Compound	Symmetry	Functional	Result
GaHf2Pd2Sb	I-42d, no. 122	DFT-r2SCAN	largest longitudinal e 0.37 C/m²; largest longitudinal d 2.5 pC/N; largest shear d 4.6 pC/N; size of hydrostatic d 0.0 pC/N; largest longitudinal g 13.0 mV m/N; largest thickness coupling k2 0.3 %
ordered W0.5Mo0.5Te0.5Se1.5	P-6m2, no. 187	r²SCAN+rVV10 and r²SCAN	largest longitudinal e 0.13 C/m²; largest longitudinal d 0.9 pC/N; largest shear d 1.9 pC/N; size of hydrostatic d 0.0 pC/N; largest longitudinal g 6.1 mV m/N; largest thickness coupling k2 0.1 %
manganese(II) telluride	F-43m, no. 216	r²SCAN+rVV10 and PBEsol+U	largest longitudinal e 0.03 C/m²; largest longitudinal d 1.1 pC/N; largest shear d 1.9 pC/N; size of hydrostatic d 0.0 pC/N; largest longitudinal g 14.1 mV m/N; largest thickness coupling k2 0.0 %
SrLaZnRuO6	Pc	r²SCAN and HSE06	largest longitudinal e 0.29 C/m²; largest longitudinal d 1.9 pC/N; largest shear d 3.2 pC/N; size of hydrostatic d 0.8 pC/N; largest longitudinal g 8.8 mV m/N; largest thickness coupling k2 0.2 %
Mg4MnTe5	I-4	r²SCAN+rVV10 and HSE06	largest longitudinal e 0.15 C/m²; largest longitudinal d 4.2 pC/N; largest shear d 7.2 pC/N; size of hydrostatic d 0.0 pC/N; largest longitudinal g 62.9 mV m/N; largest thickness coupling k2 0.5 %
N2O5Zr4	I4cm, no. 108	DFT-r2SCAN	largest longitudinal e 0.21 C/m²; largest longitudinal d 0.9 pC/N; largest shear d 2.3 pC/N; size of hydrostatic d 0.3 pC/N; largest longitudinal g 3.9 mV m/N; largest thickness coupling k2 0.1 %
C5H11KO8S	P21	r²SCAN+rVV10 and r²SCAN	largest longitudinal e 0.19 C/m²; largest clamped film e31f 0.31 C/m²
wurtz-stannite Ag2CdS4Sn	-	r²SCAN+rVV10 and r²SCAN	largest longitudinal e 0.48 C/m²; largest longitudinal d 11.6 pC/N; largest shear d 21.4 pC/N; size of hydrostatic d 1.1 pC/N; largest longitudinal g 124 mV m/N; largest thickness coupling k2 2.8 %
SrBi4Si3O13	P63	DFT-r2SCAN	largest longitudinal e 1.57 C/m²; largest longitudinal d 13.2 pC/N; largest shear d 11.0 pC/N; size of hydrostatic d 11.5 pC/N; largest longitudinal g 58.3 mV m/N; largest thickness coupling k2 8.8 %
As2O6TiZn	Cm, no. 8	DFT-r2SCAN	largest longitudinal e 1.40 C/m²; largest longitudinal d 37.0 pC/N; largest shear d 77.4 pC/N; size of hydrostatic d 14.1 pC/N; largest longitudinal g 262 mV m/N; largest thickness coupling k2 17.6 %
C40 tungsten silicide	-	DFT-r2SCAN	largest longitudinal e 0.00 C/m²; largest longitudinal d 0.0 pC/N; largest shear d 4.9 pC/N; size of hydrostatic d 0.0 pC/N; largest longitudinal g 0.0 mV m/N; largest thickness coupling k2 0.0 %
Ca2O8V3	P63, no. 173	r²SCAN+U and HSE06	largest longitudinal e 0.52 C/m²; largest longitudinal d 9.6 pC/N; largest shear d 76.0 pC/N; size of hydrostatic d 2.6 pC/N; largest longitudinal g 28.1 mV m/N; largest thickness coupling k2 0.7 %
B7Fe3O14	Cc, no. 9	r²SCAN+U and HSE06	largest longitudinal e 0.34 C/m²; largest longitudinal d 1.4 pC/N; largest shear d 1.5 pC/N; size of hydrostatic d 1.9 pC/N; largest longitudinal g 25.6 mV m/N; largest thickness coupling k2 0.9 %
NH4V(NH3)O(PO4)	P21	r²SCAN+U+rVV10 and HSE06	largest longitudinal e 0.27 C/m²; largest longitudinal d 5.7 pC/N; largest shear d 11.9 pC/N; size of hydrostatic d 3.8 pC/N; largest longitudinal g 106 mV m/N; largest thickness coupling k2 1.8 %
InAl2F9	P321	DFT-r2SCAN	largest longitudinal e 0.33 C/m²; largest longitudinal d 3.1 pC/N; largest shear d 6.3 pC/N; size of hydrostatic d 0.0 pC/N; largest longitudinal g 67.2 mV m/N; largest thickness coupling k2 4.3 %
CaMn2O14P4	P1, no. 1	r²SCAN+U and HSE06	largest longitudinal e 0.85 C/m²; largest longitudinal d 17.0 pC/N; largest shear d 24.2 pC/N; size of hydrostatic d 11.7 pC/N; largest longitudinal g 222 mV m/N; largest thickness coupling k2 10.0 %
InLa5Se8	I-4, no. 82	r²SCAN+rVV10 and r²SCAN	largest longitudinal e 0.45 C/m²; largest longitudinal d 8.8 pC/N; largest shear d 16.8 pC/N; size of hydrostatic d 0.0 pC/N; largest longitudinal g 38.7 mV m/N; largest thickness coupling k2 0.9 %
high-temperature La2O6W	-	DFT-r2SCAN	largest longitudinal e 0.35 C/m²; largest longitudinal d 2.5 pC/N; largest shear d 4.7 pC/N; size of hydrostatic d 2.1 pC/N; largest longitudinal g 11.2 mV m/N; largest thickness coupling k2 0.3 %
Bi2MgNi2Zr	I-42d, no. 122	DFT-r2SCAN	largest longitudinal e 0.06 C/m²; largest longitudinal d 0.6 pC/N; largest shear d 2.0 pC/N; size of hydrostatic d 0.0 pC/N; largest longitudinal g 2.1 mV m/N; largest thickness coupling k2 0.0 %
ordered CdTe0.8S0.2	R3m, no. 160	r²SCAN+rVV10 and r²SCAN	largest longitudinal e 0.20 C/m²; largest longitudinal d 4.0 pC/N; largest shear d 5.9 pC/N; size of hydrostatic d 0.9 pC/N; largest longitudinal g 42.9 mV m/N; largest thickness coupling k2 0.6 %
CuGeSe7Y3	P63, no. 173	DFT-r2SCAN	largest longitudinal e 1.52 C/m²; largest longitudinal d 64.1 pC/N; largest shear d 68.0 pC/N; size of hydrostatic d 20.3 pC/N; largest longitudinal g 246 mV m/N; largest thickness coupling k2 22.1 %
AlS7VY3	P63, no. 173	r²SCAN and HSE06	largest longitudinal e 0.79 C/m²; largest longitudinal d 8.1 pC/N; largest shear d 7.9 pC/N; size of hydrostatic d 5.1 pC/N; largest longitudinal g 63.4 mV m/N; largest thickness coupling k2 4.3 %
silver tetrathioarsenate	Pmn21, no. 31	DFT-r2SCAN	largest longitudinal e 0.65 C/m²; largest longitudinal g 208 mV m/N; largest thickness coupling k2 6.8 %; largest clamped film e31f 0.76 C/m²; largest harvesting figure 5.8 GPa
CsAsF4	P21	DFT-r2SCAN	largest longitudinal e 0.23 C/m²; largest longitudinal d 12.1 pC/N; largest shear d 21.5 pC/N; size of hydrostatic d 5.3 pC/N; largest longitudinal g 233 mV m/N; largest thickness coupling k2 5.3 %
InSbSe	Cm	r²SCAN+rVV10 and r²SCAN	largest longitudinal e 0.29 C/m²; largest longitudinal d 11.0 pC/N; largest shear d 13.9 pC/N; size of hydrostatic d 10.9 pC/N; largest longitudinal g 140 mV m/N; largest thickness coupling k2 3.7 %
tetragonal lithium metaborate	-	DFT-r2SCAN	largest longitudinal e 0.52 C/m²; largest longitudinal d 2.3 pC/N; largest shear d 11.4 pC/N; size of hydrostatic d 0.0 pC/N; largest longitudinal g 32.9 mV m/N; largest thickness coupling k2 1.0 %
Se4Sn2Zn	C2, no. 5	r²SCAN+rVV10 and r²SCAN	largest longitudinal e 0.30 C/m²; largest longitudinal d 25.4 pC/N; largest shear d 30.7 pC/N; size of hydrostatic d 9.0 pC/N; largest longitudinal g 223 mV m/N; largest thickness coupling k2 2.9 %
Bi3Cr4O12Y	Pm, no. 6	r²SCAN+U and HSE06	largest longitudinal e 0.87 C/m²; largest longitudinal d 4.1 pC/N; largest shear d 9.9 pC/N; size of hydrostatic d 1.2 pC/N; largest longitudinal g 9.6 mV m/N; largest thickness coupling k2 0.5 %
In2O6Zn3	R3m, no. 160	DFT-r2SCAN	largest longitudinal e 0.74 C/m²; largest longitudinal d 3.8 pC/N; largest shear d 3.9 pC/N; size of hydrostatic d 2.8 pC/N; largest longitudinal g 23.0 mV m/N; largest thickness coupling k2 1.5 %
Ba2F6OTi	Cc, no. 9	DFT-r2SCAN	largest longitudinal e 0.96 C/m²; largest longitudinal d 10.8 pC/N; largest shear d 13.8 pC/N; size of hydrostatic d 3.1 pC/N; largest longitudinal g 86.3 mV m/N; largest thickness coupling k2 6.3 %
Ag2CdSiSe4	I-42m	r²SCAN+rVV10 and r²SCAN	largest longitudinal e 0.26 C/m²; largest longitudinal d 8.4 pC/N; largest shear d 16.6 pC/N; size of hydrostatic d 0.0 pC/N; largest longitudinal g 89.9 mV m/N; largest thickness coupling k2 0.9 %
Na2TiF6	P321	DFT-r2SCAN	largest longitudinal e 0.06 C/m²; largest longitudinal d 1.8 pC/N; largest shear d 5.5 pC/N; size of hydrostatic d 0.0 pC/N; largest longitudinal g 36.0 mV m/N; largest thickness coupling k2 0.1 %